{"formula": "HF adsorbed on bare zinc-blende ZnS(110)", "case": "molecularly adsorbed at 0.82 per nm²", "xc": "r2SCAN+rVV10", "shortest bond from adsorbate F to surface Zn [angstrom]": 2.24, "shortest H-bond distance r(H···S), adsorbate F-H donor [angstrom]": 2.12, "largest Δd(F-H) on adsorption [angstrom]": 0.038}